Simulation summary

When the (100) face of MgZn2Se3 [I-4m2] (slab thickness = 4.0 Å) is calculated with DFT-r2SCAN, the calculated direct band gap is 3.052 eV.
We ran DFT-r2SCAN on the neutral Nb vacancy (V_Nb) in LaNb2Al4 [I4/mmm] (28 atoms per supercell) and found that its D(E) averaged from about 0.4 eV below to about 0.4 eV above EF is 0.636 states/eV per atom.
When the (100) face of U2Co2In [P4/mbm] (slab thickness = 3.7 Å) is calculated with DFT-PBEsol, the work function is 3.44 eV.
We ran DFT (LDA) on the (101) face of W2Cr [I4/mmm] (slab thickness = 11.6 Å) and found that its work function is 4.12 eV.
When Pb substituting for Ag in AgCu2MnSe4 [I-42m] (1 in 4) is calculated with OFR2, the D(E) averaged from about 0.4 eV below to about 0.4 eV above EF is 0.510 states/eV per atom, the spin polarisation of the electronic states near the Fermi level is 45.01 %, the total magnetic moment per cell is 9.754 μB and the largest atomic spin magnetic moment is 3.296 μB.
When the (100) face of RhAg2F8 [C2/m] (slab thickness = 9.6 Å) is calculated with DFT-r2SCAN (remark: doubtful), the work function is 7.43 eV.
When a neutral Co vacancy in NbIrCo2 [P4/mmm] (32-atom cell) is calculated with HSE12s, the D(E) averaged from about 0.4 eV below to about 0.4 eV above EF is 0.283 states/eV per atom.
When Sc2Ni6Si [C2/m] is calculated with DFT-PBEsol, the Debye temperature ΘD from the average sound velocity is 428.1 K.